Computed values

amorphous In-Ga-Zn oxide (In:Ga:Zn = 1:1:2), O atom (bonded to 2 In and 1 Ga; 3.56 Å from the defect) at an O vacancy (charge +2; the missing O was bonded to 2 In and 2 Zn; nearest metals Zn at 2.0 Å, In at 2.4 Å, In at 2.4 Å, Zn at 3.0 Å and Ga at 3.4 Å)
functional: HSE06 on r2SCAN geometries
remark: such values missed their lab check; a learned potential made the glass; includes a lasting rearrangement of the glass
quadrupole coupling C_Q of ¹⁷O: -3.84 MHz

amorphous In-Ga-Zn oxide (In:Ga:Zn = 1:3:6), O atom (bonded to 1 Ga and 3 Zn; 2.64 Å from the defect) at an O vacancy holding one H (charge +1; as H on metal; the missing O was bonded to 2 Ga and 2 Zn; nearest metals Ga at 1.9 Å, Zn at 2.1 Å, Zn at 2.5 Å, Ga at 3.0 Å and Zn at 3.1 Å)
functional: r²SCAN
remark: such values missed their lab check; a learned potential made the glass; the sign means little, as η is near 1
quadrupole coupling C_Q of ¹⁷O: -3.01 MHz
field-gradient asymmetry η: 0.94

amorphous InGaZnO4, O atom (bonded to 2 Ga and 1 Zn at 1.82 to 1.91 Å), defect-free, quenched sample 8
functional: r2SCAN with semicore states
remark: such values missed their lab check; a learned potential made the glass
quadrupole coupling C_Q of ¹⁷O: 5.14 MHz

amorphous In-Zn-O with In:Zn = 1:5, O atom (bonded to 1 In and 3 Zn; 3.77 Å from the defect) at interstitial H (charge +1; as a hydroxyl; nearest metals Zn at 2.4 Å, In at 2.8 Å, Zn at 2.8 Å, Zn at 2.8 Å and In at 2.9 Å)
functional: HSE06 on r2SCAN geometries
remark: such values missed their lab check; a learned potential made the glass; includes a lasting rearrangement of the glass; the sign means little, as η is near 1
quadrupole coupling C_Q of ¹⁷O: 2.80 MHz

amorphous In-Ga-Zn-O (In:Ga:Zn = 2:1:2), O atom (bonded to 1 In and 3 Zn; 4.00 Å from the defect) at interstitial H (charge -1; as H on metal; nearest metals Zn at 1.8 Å, In at 1.9 Å, Zn at 2.4 Å, In at 3.3 Å and Zn at 3.4 Å)
functional: HSE06 on r2SCAN geometries
remark: such values missed their lab check; a learned potential made the glass; usually not the lowest form at this charge
quadrupole coupling C_Q of ¹⁷O: 2.13 MHz

amorphous In-Ga oxide (In:Ga = 1:1), O atom (bonded to 4 In; 2.75 Å from the defect) at interstitial H (charge -1; as a hydroxyl; nearest metals Ga at 2.5 Å, In at 2.6 Å, In at 2.8 Å, In at 2.9 Å and In at 3.0 Å)
functional: HSE06 on r2SCAN geometries
remark: such values missed their lab check; a learned potential made the glass; metals trap two of the electrons, and in HSE06 such forms are almost never as stable as charge +1; includes a lasting rearrangement of the glass
quadrupole coupling C_Q of ¹⁷O: -1.80 MHz

amorphous In-Zn-O with In:Zn = 1:1, O atom (bonded to 3 In and 1 Zn; 2.68 Å from the defect) at interstitial H (charge -1; as a hydroxyl; nearest metals In at 2.6 Å, In at 2.6 Å, Zn at 2.7 Å, In at 2.7 Å and Zn at 2.7 Å)
functional: r²SCAN
remark: such values missed their lab check; a learned potential made the glass; the structure isn't a minimum in HSE06; it may ionize in a larger cell; metals trap two of the electrons, and in HSE06 such forms are almost never as stable as charge +1; includes a lasting rearrangement of the glass
quadrupole coupling C_Q of ¹⁷O: -2.41 MHz
field-gradient asymmetry η: 0.67

amorphous Ga-Zn oxide (Ga:Zn = 1:1), O atom (bonded to 2 Ga and 1 Zn at 1.85 to 1.94 Å), defect-free, quenched sample 1
functional: r²SCAN
remark: such values missed their lab check; a learned potential made the glass
quadrupole coupling C_Q of ¹⁷O: 4.63 MHz
field-gradient asymmetry η: 0.60

amorphous In-Ga-Zn-O (In:Ga:Zn = 4:1:1), O atom (of a hydroxyl; neighbours Ga at 2.00 Å (which has 6 O), In at 2.18 Å (6 O), In at 2.51 Å (6 O); H at 0.993 Å; 0.99 Å from the defect) at interstitial H (charge +1; as a hydroxyl; nearest metals Ga at 2.4 Å, In at 2.6 Å, In at 2.6 Å, In at 2.9 Å and Ga at 3.2 Å)
functional: HSE06 on r2SCAN geometries
remark: such values missed their lab check; a learned potential made the glass
quadrupole coupling C_Q of ¹⁷O: -4.65 MHz
field-gradient asymmetry η: 0.10

amorphous In-Ga-Zn-O (In:Ga:Zn = 2:1:1), O atom (bonded to 1 In and 2 Ga; 2.77 Å from the defect) at interstitial H (charge +1; as a hydroxyl; nearest metals Ga at 2.3 Å, In at 2.4 Å, Ga at 2.5 Å, Ga at 2.8 Å and In at 3.0 Å)
functional: LAK on r2SCAN geometries
remark: such values missed their lab check; a learned potential made the glass
quadrupole coupling C_Q of ¹⁷O: 4.33 MHz

amorphous In-Ga-Zn oxide (In:Ga:Zn = 2:2:1), O atom (bonded to 2 Ga and 1 Zn; 2.99 Å from the defect) at interstitial H (charge -1; as a hydroxyl; nearest metals Ga at 2.6 Å, In at 2.6 Å, Ga at 2.6 Å, In at 2.7 Å and Ga at 3.1 Å)
functional: r²SCAN
remark: such values missed their lab check; a learned potential made the glass; it may ionize in a larger cell; metals trap two of the electrons, and in HSE06 such forms are almost never as stable as charge +1
quadrupole coupling C_Q of ¹⁷O: 5.90 MHz
field-gradient asymmetry η: 0.40

a-Ga2O3, O atom (neighbours Ga at 1.87 Å (which has 4 O), Ga at 1.89 Å (4 O), Ga at 1.90 Å (5 O); 2.65 Å from the defect) at an O vacancy (charge 0; the missing O was bonded to 3 Ga; nearest metals Ga at 1.5 Å, Ga at 1.6 Å, Ga at 2.5 Å, Ga at 3.3 Å and Ga at 3.3 Å)
functional: HSE06 on r2SCAN geometries
remark: such values missed their lab check; a learned potential made the glass
quadrupole coupling C_Q of ¹⁷O: 6.29 MHz
field-gradient asymmetry η: 0.70

amorphous Ga-Zn-O with Ga:Zn = 1:2, O atom (bonded to 1 Ga and 2 Zn; 3.00 Å from the defect) at an O vacancy (charge 0; the missing O was bonded to 2 Ga and 1 Zn; nearest metals Ga at 1.5 Å, Ga at 1.6 Å, Zn at 2.0 Å, Zn at 2.7 Å and Zn at 3.6 Å)
functional: r²SCAN
remark: such values missed their lab check; a learned potential made the glass
quadrupole coupling C_Q of ¹⁷O: 5.12 MHz
field-gradient asymmetry η: 0.59

amorphous In-Ga-Zn-O (In:Ga:Zn = 5:1:6), O atom (bonded to 1 In and 3 Zn; 2.66 Å from the defect) at an O vacancy (charge 0; the missing O was bonded to 1 In and 3 Zn; nearest metals In at 1.5 Å, Zn at 1.5 Å, Zn at 2.4 Å, Zn at 2.9 Å and In at 3.5 Å)
functional: HSE06 on r2SCAN geometries
remark: such values missed their lab check; a learned potential made the glass; it may ionize in a larger cell
quadrupole coupling C_Q of ¹⁷O: 3.41 MHz

amorphous In-Zn-O with In:Zn = 1:3, O atom (bonded to 1 In and 4 Zn at 1.99 to 2.44 Å), defect-free, quenched sample 4
functional: r2SCAN with semicore states
remark: such values missed their lab check; a learned potential made the glass
quadrupole coupling C_Q of ¹⁷O: 2.69 MHz

amorphous In-Ga-Zn-O (In:Ga:Zn = 4:2:3), O atom (bonded to 1 In, 1 Ga and 2 Zn; 2.99 Å from the defect) at an O vacancy (charge +2; the missing O was bonded to 1 In, 1 Ga and 1 Zn; nearest metals Zn at 2.1 Å, Ga at 2.4 Å, In at 2.5 Å, In at 3.0 Å and Zn at 3.0 Å)
functional: r²SCAN
remark: such values missed their lab check; a learned potential made the glass
quadrupole coupling C_Q of ¹⁷O: -2.52 MHz
field-gradient asymmetry η: 0.89

amorphous In-Ga-Zn-O (In:Ga:Zn = 1:2:1), O atom (bonded to 2 In and 1 Ga at 1.79 to 2.20 Å), defect-free, quenched sample 1
functional: r2SCAN with semicore states
remark: such values missed their lab check; a learned potential made the glass
quadrupole coupling C_Q of ¹⁷O: 5.58 MHz

amorphous In-Ga-Zn-O (In:Ga:Zn = 1:3:2), O atom (bonded to 2 Ga and 1 Zn; 2.75 Å from the defect) at interstitial H (charge -1; as H on metal; nearest metals In at 1.8 Å, Ga at 2.7 Å, Ga at 2.7 Å, Zn at 2.8 Å and Zn at 2.9 Å)
functional: LAK on r2SCAN geometries
remark: such values missed their lab check; a learned potential made the glass; usually not the lowest form at this charge
quadrupole coupling C_Q of ¹⁷O: 5.25 MHz

amorphous In-Ga-Zn oxide (In:Ga:Zn = 10:1:1), O atom (bonded to 4 In at 2.18 to 2.26 Å), defect-free, quenched sample 2
functional: LAK on r2SCAN geometries
remark: such values missed their lab check; a learned potential made the glass
quadrupole coupling C_Q of ¹⁷O: 2.90 MHz

amorphous In-Ga oxide (In:Ga = 2:1), O atom (bonded to 3 In at 2.10 to 2.12 Å), defect-free, quenched sample 1
functional: r²SCAN
remark: such values missed their lab check; a learned potential made the glass
quadrupole coupling C_Q of ¹⁷O: 4.34 MHz
field-gradient asymmetry η: 0.30

amorphous In-Ga-Zn-O (In:Ga:Zn = 3:1:2), O atom (bonded to 4 Zn; 3.40 Å from the defect) at an O vacancy holding one H (charge +1; as H on metal; the missing O was bonded to 2 In and 2 Zn; nearest metals Zn at 1.8 Å, In at 2.1 Å, In at 2.5 Å, Zn at 2.6 Å and In at 3.1 Å)
functional: r²SCAN
remark: such values missed their lab check; a learned potential made the glass
quadrupole coupling C_Q of ¹⁷O: 2.03 MHz
field-gradient asymmetry η: 0.74

amorphous In-Zn-O with In:Zn = 1:2, O atom (bonded to 3 In and 1 Zn; 2.74 Å from the defect) at an O vacancy (charge +2; the missing O was bonded to 3 In and 2 Zn; nearest metals Zn at 2.2 Å, In at 2.4 Å, In at 2.4 Å, Zn at 2.4 Å and In at 2.6 Å)
functional: LAK on r2SCAN geometries
remark: such values missed their lab check; a learned potential made the glass
quadrupole coupling C_Q of ¹⁷O: 1.40 MHz

amorphous In-Ga-O with In:Ga = 3:1, O atom (bonded to 3 In at 2.08 to 2.24 Å), defect-free, quenched sample 1
functional: r2SCAN with semicore states
remark: such values missed their lab check; a learned potential made the glass
quadrupole coupling C_Q of ¹⁷O: -3.88 MHz

amorphous In-Ga-Zn-O (In:Ga:Zn = 3:1:1), O atom (bonded to 3 In and 1 Zn at 2.10 to 2.27 Å), defect-free, quenched sample 3
functional: HSE06 on r2SCAN geometries
remark: such values missed their lab check; a learned potential made the glass
quadrupole coupling C_Q of ¹⁷O: -2.74 MHz

amorphous Ga-Zn-O with Ga:Zn = 2:1, O atom (bonded to 3 Ga at 1.84 to 1.93 Å), defect-free, quenched sample 2
functional: r2SCAN with semicore states
remark: such values missed their lab check; a learned potential made the glass
quadrupole coupling C_Q of ¹⁷O: 5.40 MHz

amorphous In-Ga-Zn oxide (In:Ga:Zn = 1:1:4), O atom (bonded to 4 Zn at 1.98 to 2.00 Å), defect-free, quenched sample 4
functional: r²SCAN
remark: such values missed their lab check; a learned potential made the glass; the sign means little, as η is near 1
quadrupole coupling C_Q of ¹⁷O: 1.78 MHz
field-gradient asymmetry η: 0.92

amorphous In-Ga-Zn-O (In:Ga:Zn = 1:4:1), O atom (bonded to 2 In, 1 Ga and 1 Zn; 3.56 Å from the defect) at an O vacancy (charge 0; the missing O was bonded to 1 In and 2 Ga; nearest metals Ga at 1.3 Å, Ga at 1.6 Å, In at 2.2 Å, In at 3.4 Å and Ga at 3.4 Å)
functional: r²SCAN
remark: such values missed their lab check; a learned potential made the glass
quadrupole coupling C_Q of ¹⁷O: -3.16 MHz
field-gradient asymmetry η: 0.85

a-In2O3, O atom (bonded to 4 In; 2.73 Å from the defect) at an O vacancy holding two H (charge 0; as two H on metals; the missing O was bonded to 4 In; nearest metals In at 2.0 Å, In at 2.1 Å, In at 2.9 Å, In at 3.2 Å and In at 3.6 Å)
functional: LAK on r2SCAN geometries
remark: such values missed their lab check; a learned potential made the glass; the structure isn't a minimum in HSE06
quadrupole coupling C_Q of ¹⁷O: -2.00 MHz

amorphous In-Ga-Zn-O (In:Ga:Zn = 5:1:3), O atom (bonded to 4 In at 2.16 to 2.23 Å), defect-free, quenched sample 2
functional: LAK on r2SCAN geometries
remark: such values missed their lab check; a learned potential made the glass
quadrupole coupling C_Q of ¹⁷O: 2.29 MHz